iron titanium silicide (FeTi2Si2) (space group #71), [001]–[010] shear strain: +4.5%; MS0; average DOS within approximately ±0.2 eV of the Fermi level: 0.694 states/eV per atom
Al4BAs4Sb (space group #160); r2SCAN meta-GGA; ΔH_f: -0.3 eV/atom